{"formula": "ferropseudobrookite (FeTi2O5)", "case": "(100) surface, terminated by FeTi2O5 over FeTi2O5", "xc": "r2SCAN+U", "average surface stress (f_xx + f_yy)/2 (positive in tension) [N/m]": 2.0}
{"formula": "SrW0.5Mo0.5O4", "sg": "I41/a", "case": "random alloy", "xc": "r2SCAN", "average W–O nearest-neighbor distance [Å]": 1.79, "average Mo–O nearest-neighbor distance [Å]": 1.77}
{"formula": "C2H5NaO6P2Zn", "sg": "P21/c", "case": "Cl_O, 4e site (0.38, 0.54, 0.08), in equilibrium with the decomposition products of the host", "xc": "r2SCAN+rVV10 with HSE06 band edges", "ΔE_f(q = +1) with the Fermi energy at the VBM [eV]": -1.66, "ΔE_f(q = 0) with the Fermi energy at the VBM [eV]": 2.53, "ΔE_f(q = -1) with the Fermi energy at the VBM [eV]": 6.15}
{"formula": "B35 FeGe", "case": "Vac_Fe[0], under iron-rich conditions", "xc": "r2SCAN", "ΔE_f [eV]": 0.83}